First-principles data

a-CaSiAlOx (Ca:Si:Al = 38:32:30) was studied in DFT (r2SCAN) (remark: a learned potential made the glass), where its εs equals 9.59. Within DFT (r2SCAN), a-B₀.₄C₀.₂₄N₀.₃₆:H (50 at.% H, 2.376 g/cm3) (remark: a learned potential made the glass) is found to have an εs of 6.06. amorphous Sn80In20 oxide was studied in DFT (r2SCAN) (remark: a learned potential made the glass), where its εs equals 14.3. a-YAlSiOx (Y:Al:Si = 40:30:30) was studied in DFT (r2SCAN) (remark: a learned potential made the glass), where its εs equals 10.9. a-B-Si-O-N (cation ratio B:Si = 50:50, N/(N+O) = 0.3) was studied in DFT (r2SCAN) (remark: a learned potential made the glass), where its εs equals 4.33. Within DFT (r2SCAN), a-SiAlBOx (Si:Al:B = 70:18:12) (remark: a learned potential made the glass) is found to have an εs of 4.04. Within DFT (r2SCAN), amorphous Ti86Si14 oxide (remark: a learned potential made the glass) is found to have an εs of 24.7. amorphous Hf40Ta29Nb16Zr15 oxide was studied in DFT (r2SCAN) (remark: a learned potential made the glass), where its εs equals 19.7. Within DFT (r2SCAN), amorphous titanium silicon oxide (Ti₀.₈₇Si₀.₁₃O₂) (remark: a learned potential made the glass) is found to have an εs of 24.1. Within DFT (r2SCAN), amorphous Si90Mg10 oxynitride with 16% N (remark: a learned potential made the glass) is found to have an εs of 5.21. a-SiLaZrOx (Si:La:Zr = 52:40:8) was studied in DFT (r2SCAN) (remark: a learned potential made the glass), where its εs equals 13.6. Within DFT (r2SCAN), a-In–Ge–Se (20 at.% In, 27 at.% Ge and 53 at.% Se) (remark: a learned potential made the glass) is found to have an εs of 21.0. Within DFT (r2SCAN), a-AsSe (atomic ratio As:Se = 50:50) (remark: a learned potential made the glass) is found to have an εs of 12.0. Within DFT (r2SCAN), amorphous germanium lead oxide (Pb/(Ge+Pb) = 0.16) (remark: a learned potential made the glass) is found to have an εs of 8.62. Within DFT (r2SCAN), a-Si–Se–S (38 at.% Si, 29 at.% Se and 33 at.% S) (remark: a learned potential made the glass) is found to have an εs of 5.71. a-GeSe (atomic ratio Ge:Se = 30:70) was studied in DFT (r2SCAN) (remark: a learned potential made the glass), where its εs equals 7.64.